| Formula | Space group | Method | Volume [Å³/atom] |
|---|---|---|---|
| TiTa2SiC4 | P3m1 | BEEF-vdW | 13.0 |
| Ni2MoWGe4Si4 | C222 | DFT (PBEsol) | 13.9 |